crystal & case & method & remark & result \\
\hline
reaction Hf(CH3NCH2)(N(CH3)2)3* → Hf(N(CH3)2)3* + CH3NCH2* on Si-terminated HfSi(210) (axes b < c < a) & - & RPBE//rev-vdW-DF2 & this method puts whole depositions too far uphill & reaction energy (each species adsorbed separately) -0.34 eV \\
Al(CH$_{3}$)$_{2}$Br* → Al(CH$_{3}$)Br* + CH$_{3}$* on D0₂₃ ZrAl$_{3}$(110) (Al-terminated) & - & optB88-vdW//rev-vdW-DF2 & this method puts whole depositions too far uphill & reaction energy (each species adsorbed separately) -0.06 eV \\
dissociation of adsorbed SiClN(CH$_{3}$)$_{2}$ to adsorbed SiN(CH$_{3}$)$_{2}$ and Cl on Sc/Si-terminated ScSi(010) (unit cell with c < a < b) & - & rev-vdW-DF2 & not checked against measurements & reaction energy (each species adsorbed separately) -1.55 eV \\
the reaction CH2CHCO* → CHCHCO* + H* on Ni(111) & - & RPBE//rev-vdW-DF2 & not checked against measurements & reaction energy (each species adsorbed separately) -0.09 eV \\
reaction cyclo[C(CH$_{2}$CH$_{3}$)CH$_{2}$CH$_{2}$CH$_{2}$CH$_{2}$]* → cyclo[C(CH$_{2}$CH$_{3}$)CH$_{2}$CH$_{2}$CH$_{2}$CH]* + H* on Al-terminated NiAl(100) & - & rev-vdW-DF2 & not checked against measurements & reaction energy (each species adsorbed separately) -0.58 eV \\
dissociation of adsorbed CH$_{2}$CCH into CH$_{2}$CC* and H* on Al-terminated Ni$_{2}$Al$_{3}$(10$\bar{1}$1) & - & r2SCAN+rVV10//rev-vdW-DF2 & not checked against measurements & reaction energy (each species adsorbed separately) 0.51 eV \\
clean silicon (111) surface with a 2×2 array of adatoms & reaction Sb(CH3)3(g) → Sb(CH3)2* + CH3* (dissociative adsorption; Sb(CH3)2 goes to the Si rest atom and CH3 to the Si adatom) at an adatom and the nearest rest atom (bare Si and bare Si), 1.54 nm² cell & rev-vdW-DF2//r2SCAN+rVV10 & not checked against measurements & reaction energy (from the separated reactants to the product) -2.36 eV \\
reaction Si$_{2}$H$_{6}$* → SiH$_{3}$SiH$_{2}$* + H* on Ni/Si-terminated NiSi(111) precovered with 1.9 (Cp) per nm² & 1.54 nm² cell & rev-vdW-DF2 & not checked against measurements & reaction energy (each species adsorbed separately) -1.29 eV \\
the reaction Al(iPr-amd)I2* → Al(iPr-amd)I* + I* on Al/Cu-terminated η2-CuAl(001) (axes b < c < a) & iPr-amd: N,N'-diisopropylacetamidinate & r2SCAN+rVV10//rev-vdW-DF2 & this method puts whole depositions too far uphill & reaction energy (each species adsorbed separately) -0.44 eV \\
the reaction Si2H6* → 2 SiH3* on Ir(111) precovered with 3.1 acac per nm² & 1.61 nm² cell, acac: acetylacetonate & optB88-vdW//rev-vdW-DF2 & not checked against measurements; it may split as it lands; a bond is so stretched that an adsorbate may be little more than its pieces; the layer rearranges into a higher form than its reference, and a lower one may exist; the layer has a lower arrangement that the search missed; the search may have missed a lower arrangement of the layer & reaction energy (each species adsorbed separately) -2.30 eV \\
cyclo[C(CH$_{2}$CH$_{3}$)CH(O)CHCHCH](ad) → C5H4Et(ad) + O(ad) on rhodium (100) & - & RPBE//rev-vdW-DF2 & not checked against measurements & reaction energy (each species adsorbed separately) -0.84 eV \\
Ru(CH$_{3}$C(CH)C(CH$_{2}$)CH$_{3}$)(CO)$_{3}$* → Ru(CO)$_{3}$* + CH$_{3}$C(CH)C(CH$_{2}$)CH$_{3}$* on the Al/Ru-terminated RuAl(110) surface & - & r2SCAN+rVV10//rev-vdW-DF2 & this method puts whole depositions too far uphill; the slab's lower magnetic state isn't used & reaction energy (each species adsorbed separately) -0.55 eV \\
dissociation of adsorbed N$_{2}$H$_{4}$ into 2 adsorbed NH$_{2}$ on Mo(321) at an I precoverage of 6.3 nm⁻² & 1.11 nm² cell & rev-vdW-DF2 & not checked against measurements & reaction energy (each species adsorbed separately) -2.70 eV \\
N$_{2}$H$_{4}$* dissociation to NH$_{2}$NH* + H* on O/Ru(10$\bar{1}$5) with 8.9 O atoms/nm² & supercell area of 1.35 nm² & r2SCAN+rVV10//rev-vdW-DF2 & not checked against measurements; the layer rearranges into a higher form than its reference, and a lower one may exist; the search may have missed a lower arrangement of the layer & reaction energy (each species adsorbed separately) 0.70 eV \\
AlN(10$\bar{1}$0) surface without adsorbates & reaction H2O(g) → OH* + H* (dissociative adsorption; OH goes to the Al atom and H to the N atom) at two top atoms that face each other across a trough (bare Al and bare N), 1.23 nm² cell & r2SCAN+rVV10 & not checked against measurements & reaction energy (from the separated reactants to the product) -2.86 eV \\
clean copper (111) surface & reaction F* + SiMe3* → SiMe3F (ligand's removal by a reducing agent's fragment; following SiMe3F → SiMe3* + F*; the grafted Si is bonded to three Cu of the surface), 0.88 nm² cell & RPBE//r2SCAN+rVV10 & not checked against measurements & reaction energy (to the separated products) -1.91 eV; reaction energy (to the adsorbed products, before desorption) -1.57 eV; desorption energy of the gaseous product -0.34 eV \\
MoBr$_{4}$* + Si* → MoBr$_{3}$* + SiBr* at the Si-terminated (10$\bar{1}$1) facet of hexagonal MoSi$_{2}$ & - & RPBE//rev-vdW-DF2 & this method puts whole depositions too far uphill; the surface itself rearranges & reaction energy (each species adsorbed separately) -0.50 eV \\
InGaZnO$_{4}$ with an amorphous structure & reaction Zn-O + HCl → Zn-Cl + H-O of one molecule with one Zn-O bond, at one 2.01 Å bond picked as typical, with the attacked Zn bonded to 4 O, and the leaving O to 2 Zn and 2 In at angles of 107°, 118° and 127° to the bond & r2SCAN on r2SCAN+rVV10 geometries & the same calculation in r2SCAN+rVV10 missed its lab check on reaction energies; a learned potential made the glass; other bonds change too; the search is unsure in glasses with a metal; the molecule falls apart with no barrier; includes a lasting rearrangement of the glass & reaction energy (from the free gas and the empty glass, negative if favourable) 0.54 eV \\
CC(O)O* dissociation into CO$_{2}$* and C* on Pt(111) & - & optB88-vdW//rev-vdW-DF2 & not checked against measurements & reaction energy (each species adsorbed separately) -0.70 eV \\
bare (110) surface of GaAs & etch step *AsH2 + *AsH → *As + AsH3(g) (AsH3 forming from AsH2 and a neighbouring AsH; once the site has reacted with 3 HCl), 1.35 nm² cell & rev-vdW-DF2//r2SCAN+rVV10 & not checked against measurements; other bonds change too; the initial surface may have a lower form & reaction energy (to the separated products, at the best site found) 0.46 eV \\
amorphous GeSe2 & reaction Ge-Se + HF → Ge-F + H-Se of one molecule with one Ge-Se bond, at one 2.56 Å bond picked for a low transition state, with the attacked Ge bonded to 2 Se, and the leaving Se to 2 Ge at an angle of 111° to the bond & r2SCAN+rVV10 & this method missed its lab check on reaction energies; a learned potential made the glass & reaction energy (from the free gas and the empty glass, negative if favourable) -0.26 eV \\
Cl/Si$_{0.5}$Ge$_{0.5}$(100)-(2×1) at a coverage of one Cl on each dimer atom & etch step (*Si)GeCl3 → *SiCl + GeCl2(g) (GeCl2 leaving; once the site has reacted with 2 Cl2), at the Ge that starts bonded to Cl at 2.18, Cl at 2.18, Cl at 2.20, Cl at 2.77 and Si at 2.53 Å, whose 2.18 Å bond breaks, whose 2.53 Å bond breaks, 1.22 nm² cell & r2SCAN+rVV10 & this method missed its lab check on desorption; includes the strain of a crowded layer; may include the relief of strain in an etched pit; one random arrangement of the alloy; other bonds change too & reaction energy (to the separated products) -0.42 eV; desorption energy of the gaseous product 0.14 eV \\
reaction Hacac* → acac* + H* on Al/Cu-terminated θ-CuAl2(101) & Hacac: acetylacetone (enol), acac: acetylacetonate & optB88-vdW//rev-vdW-DF2 & not checked against measurements & reaction energy (each species adsorbed separately) -0.96 eV \\
step ZrBr* → Zr* + Br* on ZrSi$_{2}$(021) (Si termination, axes c < a < b) & - & rev-vdW-DF2 & this method puts whole depositions too far uphill & reaction energy (each species adsorbed separately) 0.58 eV \\
reaction Mo(CH3NCH2)(N(CH3)2)* → Mo(N(CH3)2)* + CH3NCH2* on Si-terminated Mo5Si3(110) & - & optB88-vdW//rev-vdW-DF2 & this method puts whole depositions too far uphill & reaction energy (each species adsorbed separately) -0.23 eV \\
formation of Ta(CH$_{3}$OH)(CH$_{3}$O)(NH)* from Ta(CH$_{3}$O)$_{2}$(NH$_{2}$)* on the N-terminated (10$\bar{1}$1) facet of ε-phase TaN & - & rev-vdW-DF2 & this method puts whole depositions too far uphill & reaction energy (each species adsorbed separately) 0.81 eV \\
SiO$_{2}$(101) (α-cristobalite, 4.9 single silanols/nm²) & reaction O-H* + SiH2(NMe2)2 → O-SiH2(NMe2)* + HNMe2 (first ligand exchange), 1.63 nm² cell & r2SCAN+rVV10 & not checked against measurements; other bonds change too & reaction energy (from the separated reactants to the separated products) -0.91 eV; reaction energy (from the separated reactants to the adsorbed products, before desorption) -1.65 eV; desorption energy of the gaseous product 0.74 eV \\
Si$_{3}$H$_{8}$* → SiH$_{3}$SiHSiH$_{3}$* + H* step on Si-terminated Mo$_{3}$Si(110) at a CO precoverage of 3.0 nm⁻² & 1.35 nm² cell & RPBE//rev-vdW-DF2 & not checked against measurements; it may split as it lands; an adsorbate has partly split & reaction energy (each species adsorbed separately) -0.34 eV \\
amorphous SiOCN containing 11 atomic percent hydrogen (modeled as Si$_{40}$O$_{40}$N$_{18}$C$_{10}$H$_{14}$) & reaction Si-N + CH3OH → Si-OCH3 + H-N of one molecule with one Si-N bond, at one 1.72 Å bond picked as typical, with the attacked Si bonded to 2 O and 2 N, and the leaving N to 3 Si at angles of 122° and 127° to the bond & rev-vdW-DF2 on r2SCAN+rVV10 geometries & the same calculation in r2SCAN+rVV10 missed its lab check on reaction energies; the glass is a bond-switching model; other bonds change too; the attacked bond doesn't fully break & reaction energy (from the free gas and the empty glass, negative if favourable) 1.06 eV \\
the reaction Ti(N(CH3)2)3Cp(NH)* → Ti(N(CH3)2)3(Cp)* + NH* on N/Ti-terminated TiN(100) & - & RPBE//rev-vdW-DF2 & this method puts whole depositions too far uphill & reaction energy (each species adsorbed separately) 0.71 eV \\
reaction Hf(CH3O)(MeCp)2(CH3)(NH)* → Hf(CH3O)(MeCp)2(NH)* + CH3* on Hf/N-terminated HfN(100) & - & r2SCAN+rVV10//rev-vdW-DF2 & this method puts whole depositions too far uphill & reaction energy (each species adsorbed separately) -1.10 eV \\
GaN(10$\bar{1}$0) with coadsorbed NH$_{2}$ (one on each surface Ga) and H (one on each surface N) & etch step *NH + HI(g) → I (held as an anion, near the surface but with no covalent bond to it) + *NH-H (HI splitting its H-I bond), 0.99 nm² cell & r2SCAN+rVV10 & not checked against measurements; other bonds change too & reaction energy (from the separated reactants to the product) -1.83 eV \\